DFT results

We ran DFT-HSE06 on orthorhombic Mg₃Se₂Te [Imm2] (remark: without LO-TO splitting) and found that its highest optical phonon frequency at Γ is 293 cm^-1.
We ran DFT-PBEsol on monoclinic Cs₄Cu₄Te₃Se [Cm] (-1.5% uniaxial strain along [100]) and found that its energy relative to the unstrained structure is 0.488 meV/atom and its uniaxial tensile stress (negative in compression) is -0.263 GPa.
When Ta5Ni2 [I4/mmm] (on the lattice of Ta5Pd2) is calculated with SevenNet-0 (machine-learned potential) (remark: without LO-TO splitting), the highest optical phonon frequency at Γ is 152 cm^-1.
We ran r2SCAN+D3(BJ)-ATM on MgCdH2O2F2 [Pm] and found that its static dielectric constant is 7.
We ran DFT-PBEsol on hexagonal ZrNi₂Al [P6₃/mmc] and found that its bulk elastic modulus is 163 GPa.
We ran PBEsol+DMFT on tetragonal W₂RuNi [P4/mmm] and found that its largest screened d-shell local moment in the paramagnetic phase is 0.045 Bohr magnetons, its largest equal-time local magnetic moment of any d shell is 1.511 Bohr magnetons and its m*/m_band is 1.106.
We ran DFT-r2SCAN on rhombohedral Ta₂W₃ [R3̄m] and found that its volume is 17 Å3/atom.
When rhombohedral In₂BiS [R3̄m] is calculated with PET-OMat-S (machine-learned potential), the formation energy from the elements is -0.1 eV/atom.
We ran DFT-r2SCAN on cubic Mn₂CoGa [F4̄3m] and found that its average DOS within approximately ±0.2 eV of the Fermi level is 0.253 states/eV per atom, its mean carrier speed at the Fermi energy is 6.679 10⁵ m/s, its electron spin polarization in an energy window around E_F is 67.83 % and its maximum local spin moment is 3.675 Bohr magnetons.
We ran DFT-PBEsol on LiFeO2 [P2/c] and found that its volume is 9 Å3/atom.
When orthorhombic FrNa₃I₄ [Cmmm] is calculated with DFT-PBEsol, the static dielectric constant is 14.
We ran DFT-PBEsol on hexagonal TiNi₆P₄ [P6̄m2] and found that its volume is 11 Å3/atom.